TiCoGe2Si2 (space group R3m), neutral Ti interstitial, 24-atom cell
functional: RPBE
electronic density of states near the Fermi level (within about 0.4 eV): 0.479 states/eV per atom

Ru2Si (space group Pnma), (100) surface, 7.9 Å film
functional: DFT (PBEsol)
γ$_{surf}$: 2.82 J/m²

Mg7Al (space group P-6m2), neutral Mg vacancy (site 3 of 3), 48-atom cell, Al-rich
functional: DFT (PBEsol)
remark: doubtful
formation energy E$_{f}$: 0.69 eV

CoAgCu3 (space group Imm2), (010) surface, 3.6 Å film
functional: DFT (PBEsol)
E$_{vac}$ − E$_{F}$: 4.70 eV

Ge$_{5}$S$_{7}$Se$_{3}$ (space group P3m1, trigonal), Sb-on-Se substitution (site 2 of 3), 1 of 12 replaced
functional: PBE+D3(BJ)
cell parameter a: 3.473 angstrom
length of lattice vector c: 29.35 angstrom
⟨d$_{NN}$⟩ (dopant site, 3-fold coordination): 2.690 angstrom
atomic volume change ΔΩ/Ω$_{0}$: 1.039 %

B$_{2}$NAs (space group P3m1, trigonal)
functional: revPBE
average volume per atom: 10.0 A^3/atom

Ga$_{6}$As$_{5}$N (space group P31m, trigonal)
functional: DFT (PBEsol)
longitudinal wave velocity of the polycrystalline aggregate: 5.067 km/s
polycrystalline shear wave velocity: 2.894 km/s
θ$_{D}$ from elastic constants: 351.1 K

Al3NPSb (space group Cm)
functional: r2SCAN meta-GGA
average volume per atom: 18.6 A^3/atom

TaP$_{2}$(100) surface (space group C2/m, monoclinic), 3.9 Å slab
functional: DFT (PBE)
remark: doubtful: it includes the strain energy of another functional's geometry
γ$_{surf}$: 2.23 J/m²

B2 AlIr, Ge-on-Al substitution, 3.12% Ge substitution
functional: r2SCAN meta-GGA
remark: doubtful
electronic density of states near the Fermi level (within about 0.4 eV): 0.269 states/eV per atom

Ga$_{2}$Sr (space group P6/mmm, hexagonal), Ca-on-Sr substitution, 1 of 8 replaced
functional: DFT (PBEsol)
substitution energy E$_{sub}$: 0.11 eV

orthorhombic CaF$_{2}$(010) surface, 5.3 Å slab
functional: HSE06@PBE
theoretical band-gap energy: 9.00 eV
experiment: bulk CaF2 (Fm-3m): band gap = 12.1 eV

Al$_{10}$CuLiO$_{16}$ (space group P2/m, monoclinic)
functional: HSEsol
theoretical band-gap energy: 2.59 eV

Ga3Al5As8 (space group P3m1)
functional: HSE06@PBE
theoretical largest eigenvalue gap in the neighborhood of the Fermi level: 1.558 eV
theoretical energy of the lowest unoccupied state relative to the highest occupied state: 1.558 eV

NiPtGeSi (space group P2$_{1}$, monoclinic)
functional: DFT (PBE)
average volume per atom: 14.4 A^3/atom

Fe2CoNi (space group Pmmm)
functional: MACE-MPA-0 (machine-learned potential)
modulus of rigidity (Hill average): 50.43 GPa
Hill Young's modulus E$_{H}$: 135.8 GPa

LaY2AlO6 (space group R3), Sr substituting for Y (site 1 of 2), 1 in 6
functional: PET-OMat-S (machine-learned potential)
substitution energy E$_{sub}$: 3.92 eV

AlB2-type TaB$_{2}$, neutral O in an interstitial position, Ta-rich case, periodic cell with 24 atoms
functional: DFT (PBEsol)
formation energy E$_{f}$: 2.42 eV

TiZr$_{3}$O$_{8}$ (space group I-42m, tetragonal), neutral Zr vacancy (8-fold site), 24-atom simulation cell
functional: DFT (PBEsol)
cell spin magnetic moment: 4 Bohr magnetons
largest local spin magnetic moment μ$_{spin}$: 0.488 Bohr magnetons

SeS$_{2}$ (space group C2, monoclinic), neutral S-on-Se antisite, 24-atom simulation cell
functional: PBE+D3(BJ)
theoretical energy of the lowest unoccupied state relative to the highest occupied state: 1.280 eV

cinnabar-type HgSe (space group P3121), neutral Hg vacancy, 24-atom cell, Se-rich
functional: DFT (PBE)
remark: doubtful: it includes the strain energy of another functional's geometry
formation energy E$_{f}$: 1.33 eV

Ga$_{6}$AlScO$_{12}$ (space group P1, triclinic), neutral O vacancy (site 11 of 12), supercell size: 40 atoms, reference: pure elements
functional: RPBE
remark: doubtful: it includes the strain energy of another functional's geometry
formation energy E$_{f}$: 3.96 eV

CdZnCl$_{3}$Br (space group P3m1, trigonal)
functional: PBE+D3(BJ)
cell parameter a: 3.745 angstrom
length of lattice vector c: 11.93 angstrom
ρ: 4.173 g/cm³
average nearest-neighbor distance: 2.594 angstrom
mean Cd–neighbor distance (6 nearest neighbors): 2.632 angstrom
mean Zn–neighbor distance (6 nearest neighbors): 2.573 angstrom

AlInSb$_{2}$ (space group P-4m2, tetragonal)
functional: DFT (PBE)
C44: 30.71 GPa
Poisson's ratio (Hill): 0.267
longitudinal wave velocity of the polycrystalline aggregate: 3.954 km/s
polycrystalline shear wave velocity: 2.228 km/s
θ$_{D}$ from elastic constants: 230.4 K